Computed values

Q: What does r2SCAN meta-GGA give for AlGa$_2$TlAs$_4$ [I$\bar{4}$2m]?
A: The mean electron effective mass is 0.04 electron masses.

Task: estimate the r2SCAN meta-GGA result for VNO [I4$_1$md].
Answer: mean electron effective mass 0.48 electron masses

Task: estimate the GGA-PBEsol result for BiY$_2$SbTe$_6$ [Pm] (remark: doubtful).
Answer: mean electron effective mass 1.03 electron masses

Q: What does TM give for NaRhS2 [R-3m]?
A: The mean electron effective mass is 0.38 electron masses.

Q: What does GGA-PBEsol give for Zn$_3$PbSe$_2$Te$_2$ [Amm2]?
A: The mean electron effective mass is 0.30 electron masses.

Task: estimate the GGA-PBEsol result for SnAlNaS$_4$ [I$\bar{4}$].
Answer: mean electron effective mass 0.41 electron masses

Task: estimate the r2SCAN meta-GGA result for K$_3$CsS$_2$ [P$\bar{4}$m2].
Answer: mean electron effective mass 0.37 electron masses

Q: What does DFT-LDA give for SrAgCO3F [P-6m2]?
A: The mean electron effective mass is 0.77 electron masses.

Task: estimate the vdW-DF-cx result for AlInScN$_3$ [P3m1].
Answer: mean electron effective mass 0.53 electron masses

Q: What does HLE17 give for Nb$_2$BaO$_6$ [C2/m]?
A: The mean electron effective mass is 1.24 electron masses.

Task: estimate the GGA-PBEsol result for HfZn$_2$O$_4$ [Fd$\bar{3}$m].
Answer: mean electron effective mass 0.33 electron masses

Q: What does r2SCAN meta-GGA give for Ba$_3$GeO [Imma] (remark: doubtful: the gap is so narrow that the bands may be inverted)?
A: The mean electron effective mass is 0.20 electron masses.

Q: What does GGA-PBEsol give for KGaO2 [I-42d]?
A: The mean electron effective mass is 0.38 electron masses.

Q: What does mBEEF give for In$_2$TeSe [R3m]?
A: The mean electron effective mass is 0.11 electron masses.

Q: What does DFT-LDA give for AlAsO$_4$ [Cmmm]?
A: The mean electron effective mass is 0.30 electron masses.

Task: estimate the HSE06+D3(BJ) result for HgCd$_2$S$_2$Se [P1].
Answer: mean electron effective mass 0.18 electron masses